Formula  Symmetry  Case  experiment  Theory  Remark  Result
ordered Sn₀.₅Ge₀.₅O  #129  -  -  rev-vdW-DF2  -  unit-cell parameter a 3.730 Å; cell length c 9.224 Å; density ρ 5.781 g/cm3; mean nearest-neighbour distance 2.165 Å
AlGaYN₃  #8  uniaxial strain ε = +3% along [100]  -  HSE06@PBE  -  calculated min. direct gap 3.749 eV
ordered In₀.₅Ga₀.₅Te  -  2D form  -  optB88-vdW  doubtful  VBM depth below vacuum 5.45 eV
2H-AlP  -  -  AlP (cubic, F-43m): density = 2.4 g/cm³ (300 K)  PBEsol  -  unit-cell parameter a 3.862 Å; cell length c 6.339 Å; density ρ 2.351 g/cm3; mean nearest-neighbour distance 2.367 Å; shortest Al nearest-neighbor distance 2.367 Å